At the harmonic transition-state theory on RPBE//rev-vdW-DF2 level, bond scission in CH₂CHCCH* yielding CHCHCCH* + H* on hexagonal MoSi₂(10-11) terminated by Si atoms (remark: a much lower path may exist) shows a log10 of the forward rate coefficient in s⁻¹ at 200 °C of 0.6, a log10 of the forward rate coefficient in s⁻¹ at 300 °C of 2.8, a log10 of the forward rate coefficient in s⁻¹ at 400 °C of 4.3, a log10 of the site-normalized backward rate constant in s⁻¹ at unit coverages, 300 °C of 4.2 and a reactive sticking coefficient at 300 °C (log10) of 0.0.